DFT results

compound; symmetry; case; theory; remark; result
CdHgSTe; R3m, no. 160; (112̄0) surface, 4.4 Å thin film; GGA-PBEsol; -; theoretical band gap 1.58 eV
Bi₂O₂Se; I4/mmm, no. 139; (101) surface, 11.1 Å thin film; r²SCAN+rVV10; doubtful: it includes the strain energy of another functional's geometry; surface formation energy 0.65 J/m²
PdNiBi₂; P3̄m1, no. 164; -; GGA-PBEsol; without LO-TO splitting; highest-frequency Γ mode without LO–TO splitting 204 cm⁻¹
Sc₂Y₃AlN₆; P2/m, no. 10; C_N center (next to 2 Sc and 4 Y), substitution level 1/12; GGA-PBE; -; "lattice parameter a 5.731 angstrom; b-axis length 3.306 angstrom; lattice constant c 8.107 angstrom; mean dopant-site bond length (CN = 6) 2.390 angstrom; ΔV_atom/V_atom 0.883 %"
Nb2S5; C2; (100) surface, 19.5 Å film; r²SCAN; -; E_vac − E_CBM 5.77 eV
CdI2-type HfSe₂; -; atomically thin sheet, thickness of 4 layers; r²SCAN+rVV10; -; E_vac − E_CBM 5.12 eV
layered LiMoO2; R-3m; -; GGA-PBEsol; -; formation energy -1.96 eV/atom
Mo₄S₃Se₃Te₂; Pm, no. 6; neutral Te_Se center (site 3 of 3), supercell size: 24 atoms; r²SCAN+D3(BJ); -; "theoretical largest energy gap near the Fermi level 0.675 eV; theoretical energy gap between occupied and unoccupied states 0.675 eV"